Calculated properties

1. Cs3KLi2P2 [Pm]: r²SCAN crystal density 3.158 g/cm^3, mean nearest-neighbor separation 3.001 Å, lattice parameter a 6.397 Å, lattice constant b 6.225 Å, unit-cell parameter c 7.112 Å, lattice parameter β (conventional cell) 107.5 deg